Computed values

* NbWS2Se2, sheet, +4.5% biaxial strain in its plane: DFT-PBEsol mean nearest-neighbour distance 2.479 Å, thickness t measured between outermost atomic centres 3.131 Å, shortest S nearest-neighbour distance 2.420 Å, longest S bond length in the first coordination shell 2.505 Å
* AsNbPTa in Cm, (010) plane strained biaxially by -2.25%, remaining dimensions unchanged: DFT-PBE mean nearest-neighbour distance 2.522 Å, shortest As nearest-neighbour distance 2.570 Å, longest As bond length in the first coordination shell 2.593 Å
* gallium nitride (GaN), two-dimensional (2D) nanosheet: DFT-r2SCAN mean nearest-neighbour distance 1.841 Å, thickness t measured between outermost atomic centres 0.000 Å, lattice parameter a 3.188 Å, average nearest-neighbor distance at the 3-coordinate Ga site 1.841 Å
* CdCu2 in P6_3/mmc, +2% [11-20] uniaxial strain, lateral dimensions fixed: DFT-PBEsol mean nearest-neighbour distance 2.589 Å, shortest Cu nearest-neighbour distance 2.458 Å, longest Cu bond length in the first coordination shell 2.943 Å
* rhodium ditelluride (RhTe2) in P-3m1, in the unit cell of CoTe2: rev-vdW-DF2 mean nearest-neighbour distance 2.621 Å, average nearest-neighbor distance at the 6-coordinate Rh site 2.621 Å
* BaNiO6SbSr in F-43m, in the unit cell of BaSrNiBiO6: DFT-PBEsol mean nearest-neighbour distance 2.175 Å, average nearest-neighbor distance at the 6-coordinate Sb site 2.038 Å
* Cu2SeTe in P-6m2, +1.6% [0001] uniaxial strain, lateral dimensions fixed: DFT-PBEsol mean nearest-neighbour distance 2.607 Å, shortest Te nearest-neighbour distance 2.689 Å, longest Te bond length in the first coordination shell 2.689 Å
* O8ScTa2Y in Cm, in the unit cell of LaScTa2O8: DFT-PBEsol mean nearest-neighbour distance 1.969 Å, average nearest-neighbor distance at the 7-coordinate Y site 2.401 Å
* FeMn2Ni4 in R-3m, in the unit cell of FePt2Ni4: DFT-PBE mean nearest-neighbour distance 2.571 Å, average nearest-neighbor distance at the 12-coordinate Mn site 2.638 Å
* AuIr2Mn in Pmm2, in the unit cell of MnCo2Au: DFT-PBE mean nearest-neighbour distance 2.551 Å, average first-shell bond length around the Ir site 2.722 Å
* Sn3Ge5 in Pm, +4.5% shear strain between [100] and [010]: DFT-PBEsol mean nearest-neighbour distance 2.559 Å, shortest Sn nearest-neighbour distance 2.602 Å, longest Sn bond length in the first coordination shell 2.771 Å
* Co4GeSi3 in P21, on the lattice of Pt4GeSi3: DFT-r2SCAN mean nearest-neighbour distance 2.370 Å, average nearest-neighbor distance at the 10-coordinate Co site 2.722 Å
* Cu2KO3Rb in R-3m, in the unit cell of KRbSn2O3: DFT-PBE mean nearest-neighbour distance 2.161 Å, average nearest-neighbor distance at the 3-coordinate Cu site 1.825 Å
* Bi3ZnN in Pm-3m, on the lattice of Ir3ZnN: DFT-PBE mean nearest-neighbour distance 2.208 Å, average nearest-neighbor distance at the 2-coordinate Bi site 2.040 Å
* S3SeZr2, two-dimensional (2D) nanosheet: DFT-r2SCAN mean nearest-neighbour distance 2.586 Å, thickness t measured between outermost atomic centres 3.038 Å, lattice parameter a 3.720 Å, cell length b 6.441 Å, average nearest-neighbor distance at the 6-coordinate Zr site 2.602 Å
* Ga3Ge2 in P4/mbm, in the unit cell of Al3Ge2: DFT-PBE mean nearest-neighbour distance 2.733 Å, average first-shell bond length around the Ga site 3.060 Å